According to HSE06@PBE, the (010) surface of Ga3AlP3As (Cm) (5.9 Å film) has a theoretical VBM–CBM gap of 1.1 eV.

At the r2SCAN level, rocksalt scandium phosphide (Fm-3m) shows a theoretical VBM–CBM gap of 0.0 eV. In the lab, ScP (Fm-3m) shows a band gap of 1.1 eV.

According to PBE0@PBE, ordered Mg0.5Zn0.5S0.5Se0.5 (11-20) (P3m1) (d_slab = 4.0 Å) has a theoretical VBM–CBM gap of 4.9 eV.

At the HSE06+D3(BJ) level, InAlS3 (R3c) shows a theoretical VBM–CBM gap of 2.4 eV.

At the HSE06@PBE level, Cs2ClBr (R-3m) shows a theoretical VBM–CBM gap of 5.6 eV.

According to optB88-vdW, the (10-10) surface of wurtzite SiGe (P63mc) (6.8 Å film, hydrogen-capped) has a theoretical VBM–CBM gap of 1.2 eV. Experimentally, Si0.5Ge0.5 (alloy, amorphous) has an optical gap of 1.43 eV (film, hydrogenated a-Si,Ge:H, about 50 at.% Ge, magnetron sputtered, Tauc plot).

According to HSE06@PBE, rhombohedral germanium telluride (11-20) (d_slab = 4.2 Å) has a theoretical VBM–CBM gap of 1.0 eV. In the lab, bulk GeTe (R3m) shows an optical gap of 0.8 eV (crystalline, approximate absorption edge, probably Burstein-shifted above the true gap).

At the HSE06@PBE level, zincblende hafnium carbide (110) (d_slab = 14.1 Å) shows a theoretical VBM–CBM gap of 0.9 eV.